DFT (LDA) run on BaSrPdAg (F-43m), (110) surface, 10.8 Å film (remark: doubtful: it includes the strain energy of another functional's geometry) finished: specific surface energy = 0.5 J m⁻²
DFT-PBEsol run on delafossite ScCuO2 (R-3m), (11-20) surface, 4.8 Å film finished: specific surface energy = 1.2 J m⁻²